DFT results

optB86b-vdW on r2SCAN geometries run on IrAl (#221), vacancy-assisted Sb migration, replacing iridium, with an iridium-site vacancy as its partner (remark: not checked against measurements; may not be converged with the cell's size) finished: solute–vacancy binding energy (positive = attractive) = 0.27 eV
PBEsol on r2SCAN geometries run on ScAl (#221), vacancy-assisted Cd migration, replacing scandium, with a scandium-site vacancy as its partner (remark: not checked against measurements) finished: solute–vacancy binding energy (positive = attractive) = 0.08 eV
DFT-r2SCAN run on ruthenium monosilicide (RuSi) (#221), vacancy-assisted Fe migration, replacing silicon, with a silicon-site vacancy as its partner (remark: not checked against measurements) finished: solute–vacancy binding energy (positive = attractive) = -0.12 eV